Crystal; Case; Method; Remark; Shortest bond from adsorbate H to surface Y [Å]; Largest change in B-H bond length on adsorption [Å]
B2H6 adsorption on fluorinated bixbyite Y2O3(111), bridging F coverage 3.1 nm⁻²; molecular adsorbate, areal density 0.52 nm⁻²; r²SCAN+rVV10; at best metastable, as a reacted form is lower in r2SCAN+rVV10; 2.65; 0.024